{"compound": "tetragonal CoNbZrSi2", "space_group": "I-4m2", "method": "DFT (r2SCAN)", "bulk modulus K [GPa]": 160}
{"compound": "monoclinic C6H3F3", "space_group": "C2/c", "system": "at 1.5 GPa", "method": "r2SCAN+D3(BJ)", "wavenumber of the lowest-lying optical phonon at the Brillouin zone centre (negative if imaginary) [cm⁻¹]": 39.04}
{"compound": "CsRb2MnO4", "space_group": "I-4", "system": "on the lattice of CsRb2ReO4", "method": "DFT (PBEsol)", "largest local magnetic moment (spin contribution) [Bohr magnetons]": 1.588}
{"compound": "trigonal Nb2SrCa3O9", "space_group": "P-3m1", "method": "AM05", "electron effective mass [m0]": 0.81}
{"compound": "monoclinic CoHf2Si2", "space_group": "C2/m", "system": "+3% biaxial strain in the (001) plane", "method": "DFT (PBEsol)", "volume [Å3/atom]": 15.8}
{"compound": "tetragonal Os2PuGe2", "space_group": "I4/mmm", "method": "PBEsol+SOC", "magnetization M [μB/atom]": 0.90}
{"compound": "orthorhombic SnAg2S2Te", "space_group": "Imm2", "method": "PBEsol0", "calculated minimum direct band gap [eV]": 1.548}
{"compound": "Ta2Ru", "space_group": "C2/m", "system": "+2.4% uniaxial strain along [100]", "method": "r2SCAN+SOC", "density of states N(E) averaged over approximately E_F ± 0.2 eV [states/eV per atom]": 0.626}
{"compound": "trigonal Al3Cu5", "space_group": "P3m1", "method": "DFT (PBEsol)", "volume [Å3/atom]": 12.9}
{"compound": "monoclinic Pt3PdCo4", "space_group": "Cm", "system": "+1.5% shear strain between [100] and [010]", "method": "EAM (force field)", "shear stress [GPa]": 1.091}
{"compound": "orthorhombic BiSn2AsSe5", "space_group": "Cmc21", "method": "PET-OMAD-S (machine-learned potential)", "heat of formation [eV/atom]": -0.24}
{"compound": "ZrTe2", "space_group": "P63/mmc", "method": "r2SCAN+D3(BJ)", "energy per atom referenced to the R-3m structure [meV atom⁻¹]": 102.7}
{"compound": "trigonal Hg2SrBaP2", "space_group": "P-3m1", "method": "MACE-MPA-0 (machine-learned potential)", "heat of formation [eV/atom]": -0.55}
{"compound": "Zr5Tl", "space_group": "Cmmm", "method": "DFT (r2SCAN)", "density of states N(E) averaged over approximately E_F ± 0.2 eV [states/eV per atom]": 1.110}
{"compound": "CSe2", "space_group": "P42/mnm", "method": "HSE06+D3", "electron effective mass [m0]": 1.22}
{"compound": "orthorhombic Pt7Co2", "space_group": "Fmmm", "method": "DFT (PBEsol)", "wavenumber of the lowest-lying optical phonon at the Brillouin zone centre (negative if imaginary) [cm⁻¹]": 83.36}